First-principles data

We ran r²SCAN+rVV10 on Hi⁺ bonded to O at the 180° domain boundary on the (100) plane in polar Pca2₁ ZrO2 (defect of charge +1 at the 3-coordinated O site (0.25, 0.75, 0.25) in paraelectric parent coordinates, one per 51 Å² of wall, tetragonal pattern unreversed, polar layers unshifted) and found that its shortest H bond length at the most stable site at the domain wall is 0.97 Å, its AIM charge of H (Bader partitioning) at its optimal site at the domain wall is 0.57 e, its distance from H to its nearest bonded neighbor in the preferred domain is 0.97 Å and its Bader charge on H in the energetically favoured domain is 0.57 e. We ran r²SCAN+rVV10 on a proton bound to O at the head-to-tail 90° domain wall on (101) in tetragonal PbTiO3 (charge +1, defect at (0.5, 0, 0.5) of the non-polar parent's cell, one defect per 89 Å² of wall) and found that its shortest H bond length at the most stable site at the domain wall is 0.97 Å, its AIM charge of H (Bader partitioning) at its optimal site at the domain wall is 0.56 e, its distance from H to its nearest bonded neighbor in the preferred domain is 0.97 Å and its Bader charge on H in the energetically favoured domain is 0.54 e.